Computed values

a 2-atom In cluster on bare NiSi(010), in the setting Pnma, whose b is the shortest axis, lowest form found, unreacted with the surface by r2SCAN+rVV10 (remark: this method missed its lab check; the thin slab distorts; the surface is metastable, as it has a lower form) -> Eb/n relative to isolated adatoms (positive = attractive) -0.07 eV, detachment energy of one atom to an isolated adatom -0.13 eV, energy released per atom on forming the adsorbed cluster from free gas-phase atoms (positive if exothermic) 3.40 eV
cluster of 6 Mo atoms on a MoSe₂ monolayer, most favorable adsorption geometry found, cluster unreacted with the surface by r2SCAN+rVV10 (remark: this method missed its lab check; rests on an intact structure that is metastable against reacting with the surface) -> Eb/n relative to isolated adatoms (positive = attractive) 2.28 eV, detachment energy of one atom to an isolated adatom 3.42 eV, E_f/atom, referenced to the bulk metal 2.74 eV, energy released per atom on forming the adsorbed cluster from free gas-phase atoms (positive if exothermic) 3.24 eV, fragmentation energy, N → 4 + 2 atoms, both fragments adsorbed 4.62 eV, fragmentation energy, N → 3 + 3 atoms, both fragments adsorbed 5.45 eV
Ru2 cluster on Pt(111), most favorable adsorption geometry found, cluster unreacted with the surface by RPBE (remark: the same calculation in r2SCAN+rVV10 missed its lab check; its magnetic state differs between methods) -> Eb/n relative to isolated adatoms (positive = attractive) 0.25 eV, detachment energy of one atom to an isolated adatom 0.50 eV, E_f/atom, referenced to the bulk metal 1.66 eV, energy released per atom on forming the adsorbed cluster from free gas-phase atoms (positive if exothermic) 4.32 eV
supported Mo_2 cluster on NH₂- and NH-covered β-Si₃N₄(10-10) (4.5 and 4.5 per nm², respectively), most favorable adsorption geometry found, cluster unreacted with the surface by r2SCAN+rVV10 (remark: this method missed its lab check; may include a change of the surface itself; rests on an intact structure that is metastable against reacting with the surface) -> Eb/n relative to isolated adatoms (positive = attractive) 1.43 eV, detachment energy of one atom to an isolated adatom 2.85 eV
2-atom Ir cluster on chlorinated monoclinic HfO2(-111), with 2.3 terminal Cl and 6.9 bridging Cl per nm², minimum-energy geometry found, adsorbate–surface reaction allowed by rev-vdW-DF2 (remark: the same calculation in r2SCAN+rVV10 missed its lab check; may include a change of the surface itself; it reacts with the surface, and a lower structure may well be missing) -> Eb/n relative to isolated adatoms (positive = attractive) 0.63 eV, E_f/atom, referenced to the bulk metal 2.76 eV, energy released per atom on forming the adsorbed cluster from free gas-phase atoms (positive if exothermic) 4.94 eV
Ir_6/Gr, most favorable adsorption geometry found, cluster unreacted with the surface by PBEsol (remark: the same calculation in r2SCAN+rVV10 missed its lab check) -> Eb/n relative to isolated adatoms (positive = attractive) 3.26 eV, detachment energy of one atom to an isolated adatom 4.95 eV, E_f/atom, referenced to the bulk metal 3.30 eV, energy released per atom on forming the adsorbed cluster from free gas-phase atoms (positive if exothermic) 5.08 eV, fragmentation energy, N → 4 + 2 atoms, both fragments adsorbed 5.24 eV, fragmentation energy, N → 3 + 3 atoms, both fragments adsorbed 5.99 eV
a 3-atom Co cluster on Si(111), with one CH3 on each top Si atom, lowest form found, unreacted with the surface by r2SCAN+rVV10 (remark: this method missed its lab check; an atom lies within the surface; may include a change of the surface itself; includes the cost of raising sunken adatoms to the surface; the flat form isn't level) -> Eb/n relative to isolated adatoms (positive = attractive) 0.13 eV, detachment energy of one atom to an isolated adatom -0.27 eV
Rh3 cluster on Ir(111), most favorable adsorption geometry found, cluster unreacted with the surface by RPBE (remark: the same calculation in r2SCAN+rVV10 missed its lab check) -> Eb/n relative to isolated adatoms (positive = attractive) 0.32 eV, detachment energy of one atom to an isolated adatom 0.61 eV, E_f/atom, referenced to the bulk metal 0.69 eV, energy released per atom on forming the adsorbed cluster from free gas-phase atoms (positive if exothermic) 4.30 eV